DFT results

| compound | symmetry | case | theory | remark | result |
|---|---|---|---|---|---|
| orthorhombic AsGa₃In₂P₄ | Imm2, #44 | - | DFT (PBEsol) | - | E_form -0.29 eV/atom |
| tetragonal O₅PTa | P4/nmm, #129 | under an applied pressure of 10 GPa | DFT (r2SCAN) | - | ε_s 12.7 |
| Bi2Te2O7 | C2/m | -2% uniaxial strain along [100] | DFT (r2SCAN) | - | cell parameter a 7.999 Å; length of lattice vector b 7.864 Å; lattice parameter c 5.966 Å; density 7.019 g cm⁻³; average nearest-neighbor distance ⟨d_NN⟩ 2.016 Å; shortest Te–neighbor distance in the first coordination shell 1.898 Å |
| trigonal CaF₆LaNa | P3, #143 | - | DFT (r2SCAN) | - | ε_s 9.1 |
| triclinic AlGaHgSeTe₃ | P1, #1 | - | optB86b-vdW | doubtful: it includes the strain energy of another functional's geometry | E_form -0.36 eV/atom |
| tetragonal AgIn₂PSe₂ | I4̄m2, #119 | - | DFT (PBEsol) | doubtful | c-axis lattice thermal conductivity at 300 K 1.127 W/mK |
| Ru2N | Pnnm | on the lattice of Ru2C | hybrid DFT (HSE06) | - | density of states N(E) averaged over approximately E_F ± 0.4 eV 0.595 states/eV per atom; maximum zone-centre vibrational frequency of the computational cell 635.5 1/cm |
| YTaB4 | P6/mmm | - | DFT (r2SCAN) | - | E_form -0.79 eV/atom |